First-principles data

r2SCAN meta-GGA predicts that interstitial H near the interface of SiO2 on Si0.5Ge0.5(001) strained to Si (0.4 Å into the amorphous SiO2 from interface 2, bonded to 1 Si at charge +1, bonded to 1 Si at charge -1) (remark: one site in one model; one charge is only metastable; includes a wider rearrangement of the stack; its rebonding leaves an atom further out short of a bond; its depth differs with its charge; the same calculation in HSE06 missed its lab check) has a Fermi level position above the Si0.5Ge0.5 VBM where the stable charge state changes between +1 and 0 of -0.04 eV.
HISS gives an interstitial O defect in the near-interface region of a HfO2/SiO2/Si0.5Ge0.5(001) stack with the Si0.5Ge0.5 strained to match Si (0.8 Å into the amorphous SiO2 from interface 1, the upper (001) face of Si0.5Ge0.5, bound to 2 silicon atoms in charge 0 and 2 in charge -2) (remark: one site in one model; its rebonding leaves an atom further out short of a bond; not converged with the cell's size; the same calculation in HSE06 missed its lab check) a Fermi level position above the Si0.5Ge0.5 VBM where the stable charge state changes between 0 and -1 of 0.66 eV.